DFT results

When orthorhombic ordered Mg0.75Zn0.25S in Cmmm, orthorhombic is calculated with revPBE, the calculated band gap E_g is 1.5 eV.
We ran PET-MAD-S 1.6 (machine-learned potential) on cubic BaSnO3 ((111) biaxial strain, ε = +3%) and found that its ΔE vs. the undeformed cell is 23.95 meV per atom and its average in-plane stress (σ_xx + σ_yy)/2 (tensile > 0) is 8.694 GPa.
We ran AM05 on orthorhombic PbMg3S2Se2 in Cmm2, orthorhombic (lattice fixed to that of CdMg3S2Se2) and found that its calculated direct band gap is 1.821 eV.
When monoclinic BiSbSe3 in C2/m, monoclinic is calculated with r²SCAN+rVV10, the calculated direct band gap is 0.369 eV.